Computed values

Formula, Symmetry, Case, Method, Remark, Result
Al3Sc, Pm-3m, "free-standing 0.61 nm diameter [111] nanowire, 12 atoms per repeat, as Al9Sc3", r²SCAN, "magnetic here, unlike the bulk, perhaps spuriously; functionals differ widely on its moments; another spin state competes", largest atomic magnetic moment 0.46 μB; lowest atomic magnetic moment (negative if opposed to the largest) 0.01 μB; net sum of the atomic magnetic moments (per 12-atom cell) 2.13 μB
Al3Ti, "I4/mmm, #139", "freestanding [100]-oriented nanowire, 0.79 nm in diameter,, D022 structure, 12 atoms per repeat, as Al9Ti3", PBEsol on rescaled r²SCAN geometries, -, largest atomic magnetic moment 1.23 μB; lowest atomic magnetic moment (negative if opposed to the largest) -0.01 μB; net sum of the atomic magnetic moments (per 12-atom cell) 2.33 μB
Cu, Fm-3m, "cleavage through a sheet of Mo on Cu sites in the (111) plane, 4.52 Mo per nm² or 1 per 4 primitive cells of the plane, neutral cell, cut between atomic planes 2.06 Å apart", r²SCAN, -, largest atomic magnetic moment (at a rigid opening of 0.25 Å) 1.40 μB; largest atomic magnetic moment (at a rigid opening of 0.45 Å) 1.50 μB; largest atomic magnetic moment (at a rigid opening of 0.49 Å) 1.52 μB; largest atomic magnetic moment (at a rigid opening of 0.65 Å) 1.58 μB; largest atomic magnetic moment (at a rigid opening of 0.9 Å) 1.66 μB; largest atomic magnetic moment (at a rigid opening of 1.4 Å) 1.74 μB
Co, "Fm-3m, #225", "freestanding [100]-oriented nanowire, 0.73 nm in diameter,, 14 atoms/cell", GGA-PBEsol, -, largest atomic magnetic moment 1.94 μB; lowest atomic magnetic moment (negative if opposed to the largest) 1.59 μB; net sum of the atomic magnetic moments (per 14-atom cell) 24.64 μB
Ru, "P63/mmc, #194", "self-supporting film (orientation (10-10), thickness 0.7 nm), 6 atomic planes, Ru termination top and bottom with bulk-truncated d_12 = 0.78 Å, ordered N adsorption on the top side, coverage 8.7 atoms/nm²", RPBE on rescaled r²SCAN geometries, functionals differ widely on its moments, largest atomic magnetic moment 0.32 μB; lowest atomic magnetic moment (negative if opposed to the largest) -0.01 μB; net sum of the atomic magnetic moments (per 7-atom cell) 0.43 μB
CoSi, "P213, #198", "freestanding [100]-oriented nanowire, 0.43 nm in diameter,, 6 atoms per unit cell, composition Co3Si3", PBEsol on rescaled r²SCAN geometries, partly reconstructed from the ideal cut; functionals differ widely on its moments, largest atomic magnetic moment 0.63 μB; lowest atomic magnetic moment (negative if opposed to the largest) -0.61 μB; net sum of the atomic magnetic moments (per 6-atom cell) 0.28 μB
CoAl, "Pm-3m, #221", "freestanding [100]-oriented nanowire, 0.55 nm in diameter,, 6 atoms per unit cell, composition Al3Co3", GGA-PBEsol, "its moments gain little, and may vanish with more k-points", largest atomic magnetic moment 0.59 μB; lowest atomic magnetic moment (negative if opposed to the largest) -0.01 μB; net sum of the atomic magnetic moments (per 6-atom cell) 0.96 μB
TaAs, "I41md, #109", "freestanding [100]-oriented nanowire, 1.64 nm in diameter,, 42 atoms per unit cell, composition Ta21As21", PBEsol on rescaled r²SCAN geometries, "partly reconstructed from the ideal cut; functionals differ widely on its moments; its moments gain little, and may vanish with more k-points", largest atomic magnetic moment 0.00 μB